DFT results

Calculations on KC3O4N3 (space group C2/m) with r2SCAN shifted to the HSE06 gap yield a long-wavelength limit of the optical refractive index n∞ of 2.13, an ε∞ of 4.52, a refractive index n (λ = 589 nm) of 2.70, a long-wavelength Δn of 1.110, a birefringence Δn at 589 nm of 2.209 and a direct optical absorption onset E_onset at 1 μm⁻¹ of 1.91 eV. With r2SCAN shifted to the HSE06 gap, we obtain for Y2ZnO4 (space group C2/m) a long-wavelength limit of the optical refractive index n∞ of 1.89, an ε∞ of 3.58, a refractive index n (λ = 589 nm) of 1.92, a long-wavelength Δn of 0.038, a birefringence Δn at 589 nm of 0.039 and an Abbe's number of 42. With r2SCAN+rVV10 shifted to the HSE06 gap, we obtain for C8H6CuN3 (space group P21/c) a long-wavelength limit of the optical refractive index n∞ of 2.04, an ε∞ of 4.16, a refractive index n (λ = 589 nm) of 2.22, a long-wavelength Δn of 0.118, a birefringence Δn at 589 nm of 0.133 and a direct optical absorption onset E_onset at 1 μm⁻¹ of 2.63 eV. With r2SCAN+rVV10 shifted to the HSE06 gap, we obtain for Cs2KSmCl6 (space group Fm-3m) (remark: 4f levels left out) a long-wavelength limit of the optical refractive index n∞ of 1.63, an ε∞ of 2.64, a refractive index n (λ = 589 nm) of 1.65, an Abbe's number of 44, a direct optical absorption onset E_onset at 1 μm⁻¹ of 6.70 eV and a computed energy difference ΔE (absorption onset minus band gap) of 0.16 eV. Calculations on CaH3SBr3 (space group Cm) with r2SCAN+rVV10 shifted to the HSE06 gap yield a long-wavelength limit of the optical refractive index n∞ of 1.83, an ε∞ of 3.34, a refractive index n (λ = 589 nm) of 1.87, a long-wavelength Δn of 0.026, a birefringence Δn at 589 nm of 0.029 and an Abbe's number of 31. Calculations on Cs3Sm2AcSe6 (space group C2/m) with r2SCAN+rVV10 shifted to the HSE06 gap yield a long-wavelength limit of the optical refractive index n∞ of 2.24, an ε∞ of 5.02, a refractive index n (λ = 589 nm) of 2.38, a long-wavelength Δn of 0.077, a birefringence Δn at 589 nm of 0.107 and an Abbe's number of 11. With r2SCAN+U+rVV10 shifted to the HSE06 gap, we obtain for RbMnRuCl6 (space group P312) a long-wavelength limit of the optical refractive index n∞ of 1.81, an ε∞ of 3.26, a refractive index n (λ = 589 nm) of 1.92, a long-wavelength Δn of 0.072, a birefringence Δn at 589 nm of 0.253 and a direct optical absorption onset E_onset at 1 μm⁻¹ of 2.03 eV. With r2SCAN+rVV10 shifted to the HSE06 gap, we obtain for TlAuThTe3 (space group Cmcm) a long-wavelength limit of the optical refractive index n∞ of 3.33, an ε∞ of 11.1, a refractive index n (λ = 589 nm) of 4.22, a long-wavelength Δn of 0.155, a birefringence Δn at 589 nm of 0.305 and a direct optical absorption onset E_onset at 1 μm⁻¹ of 1.79 eV.